Calculated properties

r2SCAN+rVV10 predicts that an O vacancy with added 2 H near the interface of amorphous Al2O3 on SnO(001) (2.7 Å into the SnO from interface 1) (remark: one site in one model; the passivant doesn't stay bonded at the defect; this method missed its lab check) has a O-H bond length (charge state +3) of 0.972 Å, a harmonic O-H stretch wavenumber (charge state +3) of 3676 cm-1, an anharmonic O-H stretch wavenumber (charge state +3) of 3502 cm-1, a harmonic O-D stretch wavenumber (charge state +3) of 2676 cm-1 and an anharmonic O-D stretch wavenumber (charge state +3) of 2583 cm-1.
r2SCAN predicts that an Al vacancy with added 2 H near the interface of amorphous Al2O3 on amorphous InGaZnO4 (1.8 Å into the amorphous Al2O3 from interface 1) (remark: one site in one model; this method missed its lab check) has a O-H bond length (charge state -1) of 0.987 Å, a harmonic O-H stretch wavenumber (charge state -1) of 3321 cm-1, an anharmonic O-H stretch wavenumber (charge state -1) of 3041 cm-1, a harmonic O-D stretch wavenumber (charge state -1) of 2418 cm-1 and an anharmonic O-D stretch wavenumber (charge state -1) of 2270 cm-1.
r2SCAN gives a Si dangling bond (backed by three O) with added OH near the interface of SiO2 on Si(001) (model 2) (2.6 Å into the amorphous SiO2 from interface 1) (remark: one site in one model; its depth differs with its charge; this method missed its lab check) a O-H bond length (charge state 0) of 0.964 Å, a harmonic O-H stretch wavenumber (charge state 0) of 3744 cm-1, an anharmonic O-H stretch wavenumber (charge state 0) of 3546 cm-1, a harmonic O-D stretch wavenumber (charge state 0) of 2726 cm-1 and an anharmonic O-D stretch wavenumber (charge state 0) of 2621 cm-1.
r2SCAN+rVV10 predicts that an S vacancy decorated with 2 H atoms in the interfacial region of amorphous HfO2 on monolayer WS2 (1.5 Å into the monolayer WS2 from interface 1) (remark: one site in one model; the passivant doesn't stay bonded at the defect; its depth differs with its charge; this method missed its lab check) has a O-H bond length (charge state +2) of 0.970 Å, a harmonic O-H stretch wavenumber (charge state +2) of 3705 cm-1, an anharmonic O-H stretch wavenumber (charge state +2) of 3535 cm-1, a harmonic O-D stretch wavenumber (charge state +2) of 2697 cm-1 and an anharmonic O-D stretch wavenumber (charge state +2) of 2606 cm-1.
r2SCAN predicts that V_O+NH near the interface of amorphous HfO2 on amorphous In2O3 (0.0 Å into the amorphous HfO2 from interface 1) (remark: one site in one model; the passivant doesn't stay bonded at the defect; the defect moves or rebonds away from this site; its depth differs with its charge; this method missed its lab check) has a O-H bond length (charge state +5) of 0.974 Å, a harmonic O-H stretch wavenumber (charge state +5) of 3580 cm-1, an anharmonic O-H stretch wavenumber (charge state +5) of 3379 cm-1, a harmonic O-D stretch wavenumber (charge state +5) of 2606 cm-1 and an anharmonic O-D stretch wavenumber (charge state +5) of 2499 cm-1.
r2SCAN predicts that an O vacancy with added H and F near the interface of amorphous HfO2 on amorphous InGaZnO4 (5.7 Å into the amorphous HfO2 from interface 1) (remark: one site in one model; this method missed its lab check) has a O-H bond length (charge state +2) of 0.972 Å, a harmonic O-H stretch wavenumber (charge state +2) of 3644 cm-1, an anharmonic O-H stretch wavenumber (charge state +2) of 3456 cm-1, a harmonic O-D stretch wavenumber (charge state +2) of 2653 cm-1 and an anharmonic O-D stretch wavenumber (charge state +2) of 2553 cm-1.
r2SCAN gives a complex of one oxygen vacancy and 2 hydrogen atoms near the interface of orthorhombic-phase Hf0.5Zr0.5O2(100) on amorphous Al2O3 (0.7 Å into the amorphous Al2O3 from interface 1) (remark: one site in one model; this method missed its lab check) a O-H bond length (charge state +2) of 0.973 Å, a harmonic O-H stretch wavenumber (charge state +2) of 3584 cm-1, an anharmonic O-H stretch wavenumber (charge state +2) of 3379 cm-1, a harmonic O-D stretch wavenumber (charge state +2) of 2609 cm-1 and an anharmonic O-D stretch wavenumber (charge state +2) of 2500 cm-1.